Computed values

* Nb$_6$InS$_8$ (P3, no. 143), neutral S-on-Nb antisite (site 1 of 2), 30 atoms per supercell, pure elements as reference: DFT (PBEsol) formation energy 3.04 eV
* Ge3Si8C (Cm), neutral Ge vacancy (next to 1 C), 36-atom cell, from the pure elements: TM (remark: doubtful: it includes the strain energy of another functional's geometry) formation energy 1.02 eV
* trigonal Li$_2$ZrF$_6$, (11$\bar{2}$0) face, 10.0-Å-thick slab: HISS electron affinity 1.56 eV
* SnPt$_3$S$_4$Se$_4$ (P$\bar{3}$m1, no. 164), Cl atom occupying a S lattice site (site 1 of 2), on 1 of 16 sublattice sites: SCAN+rVV10 theoretical widest gap near the Fermi level 0.284 eV, theoretical gap between filled and empty levels 0.000 eV